{"formula": "Nowotny chimney-ladder Mn15Si26", "xc": "vdW-DF2", "length of lattice vector a [Å]": 5.598, "c lattice constant [Å]": 66.490, "observed": "a = 5.525 Å (298 K)"}
{"formula": "ZrSe3", "sg": "P21/m", "xc": "optB86b-vdW", "calculated direct gap Eg^dir [eV]": 0.46}